| Compound | Symmetry | Functional | Electronic DOS in a window of about ±0.2 eV centered on the Fermi energy [states/eV per atom] |
|---|---|---|---|
| ZnTi4In5 | P4/mmm | r2SCAN | 0.708 |